First-principles data

Task: estimate the DD-PBE0 on HSE06 geometries result for Cr on Si's site in alpha-quartz SiO2 (P3221) (charge -1, spin 3/2, about C2 symmetry, nucleus: O with 2 Si at 1.61 to 1.63 Å, 4.4 Å from the atom with the most spin, mean of 2 alike).
Answer: ¹⁷O A_iso -0.45 MHz, A_dip(¹⁷O) (A∥ = A_iso + 2A_dip) -0.19 MHz, ¹⁷O NQCC -5.08 MHz and net unpaired spin inside the atomic Voronoi polyhedron 0.001 electrons

Task: estimate the DD-PBE0 on HSE06 geometries result for substitutional F on the O site (F_{O}) in HfO₂ (Pca2₁) (charge 0, spin 1/2, on the O site with 3 Hf at a mean 2.10 Å, about C1 symmetry, nucleus: O with 4 Hf at 2.12 to 2.21 Å, 2.14 Å from the atom with the most spin) (remark: this charge is never the stable one; the electron may be partly the host's own).
Answer: ¹⁷O A_iso -9.37 MHz, A_dip(¹⁷O) (A∥ = A_iso + 2A_dip) -7.31 MHz, ¹⁷O NQCC 0.80 MHz and net unpaired spin inside the atomic Voronoi polyhedron 0.095 electrons